{"formula": "monoclinic HfO2", "sg": "P21/c", "case": "In on Hf's site next to Zr on Hf's site, charge +1, spin 1, about C1 symmetry, nucleus: O with 1 Zr at 2.04 Å and 2 Hf at 2.08 to 2.16 Å, 2.67 Å from the atom with the most spin", "xc": "DD-PBE0 on HSE06 geometries", "a_iso(¹⁷O) [MHz]": -6.21, "¹⁷O anisotropic HFCC A_aniso (A∥ = A_iso + 2A_aniso) [MHz]": -7.38, "¹⁷O quadrupolar coupling constant C_Q [MHz]": -1.61, "local spin population from Voronoi analysis [electrons]": 0.086}
{"formula": "alpha-quartz silica", "sg": "P3_221", "case": "complex of an arsenic dopant on a silicon site and a gallium dopant on a silicon site (AsSi–GaSi), charge -1, spin 1/2, about C1 symmetry, nucleus: O with 2 Si at 1.60 to 1.61 Å, 4.21 Å from the atom with the most spin", "xc": "DD-PBE0 on HSE06 geometries", "remark": "this charge is never the stable one", "a_iso(¹⁷O) [MHz]": -5.95, "¹⁷O anisotropic HFCC A_aniso (A∥ = A_iso + 2A_aniso) [MHz]": -1.76, "¹⁷O quadrupolar coupling constant C_Q [MHz]": -4.97, "local spin population from Voronoi analysis [electrons]": 0.009}
{"formula": "ordered Hf0.5Zr0.5O2", "sg": "Pc", "case": "complex of an aluminum dopant on a hafnium site and hydrogen at an interstitial site (Al_{Hf}–H_{i}), polar orthorhombic phase, Hf and Zr in alternate (001) planes, charge +1, spin 1/2, about C1 symmetry, nucleus: O with 1 H at 0.98 Å, 1 Al at 1.94 Å, 1 Zr at 2.43 Å and 1 Hf at 2.59 Å, 2.48 Å from the atom with the most spin", "xc": "r²SCAN on HSE06 geometries", "remark": "a lower, rearranged state exists; in a test radical the isotropic part was over 25% off the all-electron value", "a_iso(¹⁷O) [MHz]": -24.6, "¹⁷O anisotropic HFCC A_aniso (A∥ = A_iso + 2A_aniso) [MHz]": -13.9}
{"formula": "alpha-alumina", "case": "complex of a calcium dopant on an aluminum site and a germanium dopant on an aluminum site (CaAl–GeAl), charge +2, spin 1, about C1 symmetry, nucleus: O with 3 Al at 1.86 to 1.94 Å, 1 O at 2.13 Å and 1 Ca at 2.15 Å, 5.82 Å from the atom with the most spin", "xc": "r²SCAN on HSE06 geometries", "remark": "in a test radical the isotropic part was over 25% off the all-electron value", "a_iso(¹⁷O) [MHz]": -41.3, "¹⁷O anisotropic HFCC A_aniso (A∥ = A_iso + 2A_aniso) [MHz]": -34.2}
{"formula": "monoclinic zirconia", "case": "scandium dopant on a zirconium site (ScZr), charge 0, spin 1/2, about C1 symmetry, nucleus: O with 3 Zr at 2.04 to 2.18 Å, 2.82 Å from the atom with the most spin", "xc": "r²SCAN on HSE06 geometries", "remark": "a lower, rearranged state exists; in a test radical the isotropic part was over 25% off the all-electron value", "a_iso(¹⁷O) [MHz]": -9.54, "¹⁷O anisotropic HFCC A_aniso (A∥ = A_iso + 2A_aniso) [MHz]": -9.66}
{"formula": "alpha-quartz germanium dioxide", "case": "complex of a hafnium dopant on a germanium site and a phosphorus dopant on a germanium site (HfGe–PGe), charge 0, spin 1/2, about C1 symmetry, nucleus: O with 1 P at 1.53 Å and 1 Hf at 2.23 Å, 2.63 Å from the atom with the most spin", "xc": "r²SCAN on HSE06 geometries", "remark": "this charge is never the stable one; in a test radical the isotropic part was over 25% off the all-electron value", "a_iso(¹⁷O) [MHz]": -127, "¹⁷O anisotropic HFCC A_aniso (A∥ = A_iso + 2A_aniso) [MHz]": -11.0}
{"formula": "hexagonal lanthanum oxide", "sg": "P-3m1", "case": "complex of a strontium dopant on a lanthanum site and hydrogen at an interstitial site (Sr_{La}–H_{i}), charge -1, spin 1/2, about Cs symmetry, nucleus: O with 3 La at 2.32 to 2.34 Å, 1 H at 2.47 Å and 1 Sr at 2.58 Å, 2.47 Å from the atom with the most spin", "xc": "r²SCAN on HSE06 geometries", "remark": "this charge is never the stable one; in a test radical the isotropic part was over 25% off the all-electron value", "a_iso(¹⁷O) [MHz]": -14.6, "¹⁷O anisotropic HFCC A_aniso (A∥ = A_iso + 2A_aniso) [MHz]": -10.7}